First-principles data

## ion-pair production in the gas phase (e + Ta(SiH3)Cl4 → TaCl4⁺ + SiH3⁻ + e)
B2GP-PLYP-D3(BJ)//ωB97X-D3(BJ) results
remark: not checked against measurements
thermochemical threshold at 0 K: 7.83 eV

## the gas-phase dissociative ionization e⁻ + In(Me-amd) → In + Me-amd⁺ (rearranged) + 2 e⁻, Me-amd: N,N'-dimethylacetamidinato
ωB97M-V//ωB97X-D3(BJ) results
remark: not checked against measurements
thermochemical threshold at 0 K: 11.39 eV

## gas-phase dissociative ionization e⁻ + CuCp(OH) → CuCp⁺ + OH + 2 e⁻
r2SCAN-D4//ωB97X-D3(BJ) results
remark: not checked against measurements
thermochemical threshold at 0 K: 10.76 eV

## the gas-phase dissociative ionization e⁻ + CoCp(CNMe) → CoCp + CNMe⁺ + 2 e⁻, CNMe: methyl isocyanide
PBE0-D3(BJ)//ωB97X-D3(BJ) results
remark: not checked against measurements
thermochemical threshold at 0 K: 13.31 eV

## gas-phase dissociative ionization e⁻ + BCl2(NMe2) → BCl2 + NMe2⁺ + 2 e⁻
PBE0-D3(BJ)//ωB97X-D3(BJ) results
remark: not checked against measurements; a ground state's spin is unsure; the ion is taken intact, though it has a lower isomer
thermochemical threshold at 0 K: 13.87 eV

## gas-phase dissociative electron attachment e⁻ + InBr3(SMe2) → InBr2(SMe2) + Br⁻
PBE0-D3(BJ)//ωB97X-D3(BJ) results
remark: not checked against measurements
thermochemical threshold at 0 K: 0.12 eV

## the gas-phase dissociative ionization e⁻ + HfHCl2 → HfCl2⁺ + H + 2 e⁻
PBE0-D3(BJ)//ωB97X-D3(BJ) results
remark: not checked against measurements
thermochemical threshold at 0 K: 10.42 eV

## the gas-phase dissociative ionization e⁻ + AsH2 → AsH⁺ + H + 2 e⁻
PBE0-D3(BJ)//ωB97X-D3(BJ) results
remark: not checked against measurements
thermochemical threshold at 0 K: 12.51 eV

## the gas-phase dissociative ionization e⁻ + TiCp(NH2)2 → Ti(NH2)2 + Cp⁺ + 2 e⁻
r2SCAN-D4//ωB97X-D3(BJ) results
remark: not checked against measurements
thermochemical threshold at 0 K: 12.29 eV

## gas-phase dissociative ionization e⁻ + Co(CO)2(NO)(CNMe) → Co(CO)2(NO)⁺ + CNMe + 2 e⁻, CNMe: methyl isocyanide
ωB97M-V//ωB97X-D3(BJ) results
remark: not checked against measurements; far from the other functionals; spin-contaminated
thermochemical threshold at 0 K: 8.66 eV

## dissociative electron attachment to gas-phase GeH(SiH3) yielding H⁻ and Ge(SiH3)
B2GP-PLYP-D3(BJ)//ωB97X-D3(BJ) results
remark: not checked against measurements
thermochemical threshold at 0 K: 2.30 eV

## electron-impact production of Cl⁺ from gaseous GeCl with neutral Ge and 2 free electrons in the final state
r2SCAN-D4//ωB97X-D3(BJ) results
remark: not checked against measurements; an atom's spin-orbit lowering may be too small
thermochemical threshold at 0 K: 17.19 eV

## the gas-phase ion-pair formation e⁻ + Mg(NHMe)2 → Mg(NHMe)⁻ + NHMe⁺ (rearranged) + e⁻
PBE0-D3(BJ)//ωB97X-D3(BJ) results
remark: not checked against measurements
thermochemical threshold at 0 K: 8.00 eV

## BBr2BBr⁺ + Br + 2e⁻ channel in electron ionization of gaseous B2Br4, parent molecule: diboron tetrabromide
PBE0-D3(BJ)//ωB97X-D3(BJ) results
remark: not checked against measurements
thermochemical threshold at 0 K: 11.40 eV

## the gas-phase dissociative ionization e⁻ + SiF3I → SiF3 + I⁺ + 2 e⁻
PBE0-D3(BJ)//ωB97X-D3(BJ) results
remark: not checked against measurements
thermochemical threshold at 0 K: 13.70 eV

## gas-phase ion-pair formation e⁻ + SiMe3(NC4H8) → SiMe3⁻ + NC4H8⁺ (rearranged) + e⁻, ligand: pyrrolidino
PBE0-D3(BJ)//ωB97X-D3(BJ) results
remark: not checked against measurements
thermochemical threshold at 0 K: 8.39 eV